[LAK on r2SCAN geometries] Ga-Zn-O in the amorphous phase (Ga:Zn at. ratio 1:5), O atom (neighbours Ga at 1.88 Å (which has 4 O), Ga at 1.89 Å (4 O), Zn at 2.06 Å (3 O), Zn at 2.31 Å (4 O); 3.66 Å from the defect) at an O vacancy holding one H (charge 0; as H on metal; the missing O was bonded to 1 Ga and 3 Zn; nearest metals Ga at 1.6 Å, Zn at 2.0 Å, Zn at 2.1 Å, Zn at 2.8 Å and Ga at 3.2 Å) (remark: a learned potential made the glass; this form is never the stable one in HSE06): net s spin on the atom (in its PAW sphere) = 0.005 electrons, net p spin on the atom (in its PAW sphere) = 0.035 electrons
[r2SCAN meta-GGA] amorphous In-Zn oxide (In:Zn = 1:2), O atom (neighbours Zn at 2.07 Å (which has 4 O), In at 2.08 Å (5 O), In at 2.11 Å (6 O), Zn at 2.21 Å (5 O); 2.52 Å from the defect) at interstitial H (charge 0; as H on metal; nearest metals Zn at 1.7 Å, Zn at 1.8 Å, Zn at 2.9 Å, In at 3.1 Å and Zn at 3.2 Å) (remark: a learned potential made the glass; this form is never the stable one in HSE06): net s spin on the atom (in its PAW sphere) = 0.004 electrons, net p spin on the atom (in its PAW sphere) = 0.085 electrons
[LAK on r2SCAN geometries] amorphous In-Ga-Zn oxide (In:Ga:Zn = 2:1:3), Zn atom (neighbours O at 1.86, 1.86 and 1.98 Å; nearest metal Zn at 3.01 Å; 2.18 Å from the defect) at an O vacancy (charge +1; the missing O was bonded to 2 In, 1 Ga and 1 Zn; nearest metals In at 1.9 Å, Zn at 2.2 Å, Ga at 2.3 Å, In at 2.8 Å and Zn at 3.7 Å) (remark: a learned potential made the glass; this form is never the stable one in HSE06): net s spin on the atom (in its PAW sphere) = -0.001 electrons, net p spin on the atom (in its PAW sphere) = 0.011 electrons, net d spin on the atom (in its PAW sphere) = 0.016 electrons
[HSE06 on r2SCAN geometries] amorphous In-Ga-Zn oxide (In:Ga:Zn = 1:3:6), Ga atom (neighbours O at 1.81, 1.81 and 1.81 Å; nearest metal Ga at 2.73 Å; 1.76 Å from the defect) at an O vacancy (charge +1; the missing O was bonded to 2 Ga and 1 Zn; nearest metals Ga at 1.6 Å, Ga at 1.8 Å, Zn at 2.5 Å, Ga at 3.4 Å and Zn at 3.5 Å) (remark: a learned potential made the glass; this form is never the stable one in HSE06): net s spin on the atom (in its PAW sphere) = 0.031 electrons, net p spin on the atom (in its PAW sphere) = 0.081 electrons, net d spin on the atom (in its PAW sphere) = 0.017 electrons
[HSE06 on r2SCAN geometries] amorphous In-Ga-Zn oxide (In:Ga:Zn = 2:3:1), O atom (neighbours Ga at 1.81 Å (which has 4 O), Ga at 1.84 Å (4 O), In at 2.45 Å (5 O); 2.97 Å from the defect) at an O vacancy (charge +1; the missing O was bonded to 2 In and 2 Ga; nearest metals In at 2.0 Å, In at 2.4 Å, Ga at 2.4 Å, Ga at 2.7 Å and Zn at 3.1 Å) (remark: a learned potential made the glass; it may ionize in a larger cell; this form is never the stable one in HSE06): net s spin on the atom (in its PAW sphere) = 0.006 electrons, net p spin on the atom (in its PAW sphere) = 0.036 electrons
[HSE06 on r2SCAN geometries] amorphous InGaZnO₄, H atom (neighbours Ga at 1.65 Å (which has 3 O), Zn at 1.72 Å (3 O); nearest O at 2.75 and 2.85 Å) at an O vacancy holding one H (charge 0; as H on metal; the missing O was bonded to 1 Ga and 2 Zn; nearest metals Ga at 1.7 Å, Zn at 2.1 Å, In at 2.6 Å, Zn at 3.0 Å and Zn at 3.4 Å) (remark: a learned potential made the glass; this form is never the stable one in HSE06): net s spin on the atom (in its PAW sphere) = 0.007 electrons
[HSE06 on r2SCAN geometries] Ga-Zn-O in the amorphous phase (Ga:Zn at. ratio 1:2), Ga atom (neighbours O at 1.82, 1.83, 1.87 and 1.87 Å; nearest metal Zn at 2.95 Å; 4.27 Å from the defect) at an O vacancy (charge +1; the missing O was bonded to 1 Ga and 3 Zn; nearest metals Ga at 1.7 Å, Zn at 1.8 Å, Zn at 2.6 Å, Zn at 2.6 Å and Zn at 3.5 Å) (remark: a learned potential made the glass; this form is never the stable one in HSE06): net s spin on the atom (in its PAW sphere) = 0.002 electrons, net p spin on the atom (in its PAW sphere) = 0.003 electrons, net d spin on the atom (in its PAW sphere) = 0.001 electrons
[LAK on r2SCAN geometries] Ga-Zn-O in the amorphous phase (Ga:Zn at. ratio 1:1), O atom (neighbours Ga at 1.94 Å (which has 5 O), Ga at 1.97 Å (4 O), Ga at 2.13 Å (5 O), Zn at 2.28 Å (4 O); 1.9 Å from the defect) at an O vacancy (charge +1; the missing O was bonded to 1 Ga and 3 Zn; nearest metals Zn at 1.9 Å, Zn at 2.0 Å, Zn at 2.1 Å, Ga at 2.1 Å and Ga at 3.2 Å) (remark: a learned potential made the glass; this form is never the stable one in HSE06): net s spin on the atom (in its PAW sphere) = 0.009 electrons, net p spin on the atom (in its PAW sphere) = 0.053 electrons
[r2SCAN meta-GGA] amorphous phase of In-Ga-Zn-O with 1:2:1 cation stoichiometry, Zn atom (neighbours O at 1.99, 2.05, 2.06 and 2.08 Å; H at 1.60 Å; nearest metal Ga at 2.79 Å; 1.6 Å from the defect) at interstitial H (charge 0; as H on metal; nearest metals Zn at 1.6 Å, Ga at 2.6 Å, Zn at 3.2 Å, Ga at 3.4 Å and In at 3.4 Å) (remark: a learned potential made the glass; the structure isn't a minimum in HSE06; this form is never the stable one in HSE06): net s spin on the atom (in its PAW sphere) = -0.007 electrons, net p spin on the atom (in its PAW sphere) = 0.025 electrons, net d spin on the atom (in its PAW sphere) = 0.106 electrons
[r2SCAN meta-GGA] Ga-Zn-O in the amorphous phase (Ga:Zn at. ratio 5:1), Ga atom (neighbours O at 1.81, 1.87, 1.90 and 1.92 Å; nearest metal Ga at 3.08 Å; 4.01 Å from the defect) at an O vacancy (charge +1; the missing O was bonded to 3 Ga; nearest metals Ga at 1.8 Å, Ga at 1.9 Å, Ga at 2.9 Å, Zn at 3.7 Å and Ga at 3.7 Å) (remark: a learned potential made the glass; this form is never the stable one in HSE06): net s spin on the atom (in its PAW sphere) = 0.013 electrons, net p spin on the atom (in its PAW sphere) = 0.010 electrons, net d spin on the atom (in its PAW sphere) = 0.000 electrons
[HSE06 on r2SCAN geometries] In-Zn-O in the amorphous phase (In:Zn at. ratio 1:1), O atom (neighbours In at 2.11 Å (which has 4 O), In at 2.17 Å (5 O), In at 2.21 Å (6 O), In at 2.53 Å (4 O); 3.21 Å from the defect) at an O vacancy (charge +1; the missing O was bonded to 3 In and 1 Zn; nearest metals In at 2.1 Å, In at 2.5 Å, Zn at 2.6 Å, In at 2.9 Å and Zn at 3.4 Å) (remark: a learned potential made the glass; it may ionize in a larger cell; this form is never the stable one in HSE06): net s spin on the atom (in its PAW sphere) = 0.012 electrons, net p spin on the atom (in its PAW sphere) = 0.054 electrons
[LAK on r2SCAN geometries] amorphous In-Ga-Zn oxide (In:Ga:Zn = 1:1:4), Ga atom (neighbours O at 1.87, 1.89, 1.91 and 1.94 Å; nearest metal Zn at 3.16 Å; 1.93 Å from the defect) at an O vacancy (charge +1; the missing O was bonded to 2 Ga and 2 Zn; nearest metals Ga at 1.8 Å, Ga at 1.9 Å, Zn at 2.5 Å, Zn at 2.7 Å and Zn at 3.3 Å) (remark: a learned potential made the glass; it may ionize in a larger cell; this form is never the stable one in HSE06): net s spin on the atom (in its PAW sphere) = 0.007 electrons, net p spin on the atom (in its PAW sphere) = 0.005 electrons, net d spin on the atom (in its PAW sphere) = 0.004 electrons
[LAK on r2SCAN geometries] amorphous Ga2O3, H atom (neighbours Ga at 1.71 Å (which has 3 O), Ga at 1.74 Å (4 O); nearest O at 2.50 and 2.58 Å) at an O vacancy holding one H (charge 0; as H on metal; the missing O was bonded to 3 Ga; nearest metals Ga at 1.8 Å, Ga at 1.8 Å, Ga at 1.9 Å, Ga at 3.1 Å and Ga at 3.7 Å) (remark: a learned potential made the glass; this form is never the stable one in HSE06): net s spin on the atom (in its PAW sphere) = 0.000 electrons
[r2SCAN meta-GGA] amorphous phase of In-Ga-Zn-O with 2:1:2 cation stoichiometry, H atom (neighbours In at 1.91 Å (which has 4 O), In at 1.93 Å (5 O); nearest O at 2.64 and 2.80 Å) at an O vacancy holding one H (charge 0; as H on metal; the missing O was bonded to 3 In and 1 Ga; nearest metals Ga at 1.8 Å, In at 2.4 Å, In at 2.5 Å, In at 2.6 Å and Ga at 3.4 Å) (remark: a learned potential made the glass; it may ionize in a larger cell; this form is never the stable one in HSE06): net s spin on the atom (in its PAW sphere) = 0.024 electrons
[LAK on r2SCAN geometries] In-Zn-O in the amorphous phase (In:Zn at. ratio 1:3), O atom (neighbours Zn at 1.94 Å (which has 3 O), Zn at 1.94 Å (4 O), Zn at 2.01 Å (5 O), Zn at 2.18 Å (5 O); 2.71 Å from the defect) at an O vacancy holding two H (charge +1; as two H on metals; the missing O was bonded to 1 In and 3 Zn; nearest metals Zn at 1.9 Å, Zn at 2.1 Å, Zn at 2.2 Å, In at 2.4 Å and Zn at 3.0 Å) (remark: a learned potential made the glass; the structure isn't a minimum in HSE06; this form is never the stable one in HSE06): net s spin on the atom (in its PAW sphere) = 0.001 electrons, net p spin on the atom (in its PAW sphere) = 0.065 electrons
[HSE06 on r2SCAN geometries] In-Zn-O in the amorphous phase (In:Zn at. ratio 5:1), In atom (neighbours O at 2.05, 2.09, 2.15, 2.22 and 2.23 Å; nearest metal In at 3.13 Å; 3.96 Å from the defect) at an O vacancy (charge +1; the missing O was bonded to 2 In and 1 Zn; nearest metals In at 1.6 Å, Zn at 2.1 Å, In at 2.5 Å, In at 2.6 Å and Zn at 2.7 Å) (remark: a learned potential made the glass; it may ionize in a larger cell; this form is never the stable one in HSE06): net s spin on the atom (in its PAW sphere) = 0.003 electrons, net p spin on the atom (in its PAW sphere) = 0.002 electrons, net d spin on the atom (in its PAW sphere) = 0.001 electrons